Calculated properties

1. clean AlN(10-10), surface Al atom (bonded to 3 N, and to N of the adsorbate; 0.1 Å above the adsorbate-free surface's top heavy atom; one of 2 alike) beside intact adsorbed Hf(NEtMe)4, 0.59 nm⁻² coverage: r2SCAN+rVV10 (remark: partly dissociated, with a bond stretched by over 18%; at best metastable, as a reacted form is lower) smallest bond length d(Al–N) 1.80 Å, max. Al-N bond distance 1.90 Å, Al–N(ads) bond length 1.97 Å